Nb<sub>2</sub>AgLiN<sub>3</sub>F<sub>3</sub> in C2 by PBEsol => average distance between Li and its 3 nearest neighbours 1.981 Å, average distance between Ag and its 3 nearest neighbours 2.279 Å